{"compound": "bilayer of H-MoSeTe (Se-Mo-Te from the bottom) on H-MoSeTe (Te-Mo-Se from the bottom) midway between AbA BaB and AbA CbC stacking", "system": "stacking order: bottom → top, anions: uppercase", "method": "r2SCAN+rVV10", "remark": "not checked against measurements", "energy relative to AbA BaB stacking [meV per unit cell]": 19.92, "interlayer spacing between the facing atomic planes [Å]": 3.303}